First-principles data

crystal  symmetry  system  method  remark  result
orthorhombic titanium disilicide  Cmcm, no. 63  Y_{Si}, energetically preferred site among the inequivalent ones  optB86b-vdW on r2SCAN geometries  not checked against measurements  dissolution energy of Y with elemental bulk Y and Si as reference states 1.96 eV
orthorhombic titanium monosilicide  Pnma, no. 62  Sb_{Si}  optB86b-vdW on r2SCAN geometries  not checked against measurements  dissolution energy of Sb with elemental bulk Sb and Si as reference states 1.88 eV
orthorhombic dinickel silicide  Pnma, no. 62  Pt_{i}  r²SCAN  not checked against measurements; it pushes an atom of Ni off its site  E_sol(Pt) vs. bulk Pt 3.04 eV
hexagonal niobium disilicide  P6222, no. 180  boron trapped by the silicon vacancy, B uptake from B2H6 with H2 evolution, at a site bordered by 7 Si and 5 Nb, counting the cost of creating the vacancy by moving one Si to its elemental phase  PBEsol on rescaled r2SCAN geometries  not checked against measurements  solution energy E_sol excluding zero-point energy 1.84 eV; dissolution energy with r2SCAN zero-point correction 1.46 eV
trigonal Ni2Al3  P-3m1, no. 164  Fe_{Ni}, element-rich limits at μ_i = μ_i(pure element) or where a vacancy formation energy reaches zero, other compounds neglected  r²SCAN  not checked against measurements  defect formation energy of dissolved Fe, Ni-rich chemical potentials, bulk Fe reference 1.60 eV; defect formation energy of dissolved Fe, Al-rich chemical potentials, bulk Fe reference 0.00 eV